Crystal & Symmetry & Case & Method & Volume [Å³ per atom] \\
\hline
B$_{3}$AlN$_{3}$Sb & #6 & - & GGA-PBEsol & 11.2 \\
GdNi$_{2}$Ge$_{2}$ (gadolinium nickel germanide) & #139 & - & GGA-PBEsol & 15.8 \\
MgTiGe2O7 & C2 & - & rigid-ion Morse (force field) & 11.8 \\
NbP$_{2}$ (niobium phosphide) & #12 & +2% (001) biaxial strain & r²SCAN & 16.5 \\